Simulation summary

Calculations on NaAg₃HfTe₄ in P4̄3m, No. 215 (+2.4% uniaxial strain along [001], other dimensions held) with GLLB-SC yield a hole mass (harmonic mean over directions) of 0.555 m_e.
Calculations on Mg₃Y₄Ag in P4/mmm, No. 123 with GGA-PBEsol yield a volume of 25.4 Å³/atom.